DFT results

DFT (PBEsol) gives NiAg₇ [Fmmm, orthorhombic] a DOS within ~0.4 eV of EF of 0.445 states/eV per atom.

DFT (PBEsol) predicts that a neutral H interstitial in Ca3N [P63/mcm] (24-atom cell) has a DOS within ~0.4 eV of EF of 0.511 states/eV per atom.